First-principles data

Nb6InSb (space group Pm-3, No. 200) was studied in r²SCAN, where its bulk modulus K equals 169 GPa.
ThSiO4 (space group I4_1/a, No. 88) was studied in r²SCAN, where its bulk modulus K equals 205 GPa.